DFT results

Crystal, Case, Functional, Remark, Reverse barrier (from the adsorbed products) [eV]
chlorinated m-HfO2(-111) with 9.2 Cl/nm², "ligand transfer Cl* + Hacac → acac* + HCl, which hands acac to a top Hf atom (originally bonded to 4 O and 3 Cl), 1.31 nm² surface cell", HSE06-D3(BJ)//r2SCAN+rVV10, r2SCAN+rVV10 missed its lab check on barriers; a far lower form of the product probably exists; a higher saddle may lie on the way; a lower path may exist; includes the strain of a crowded layer, 0.88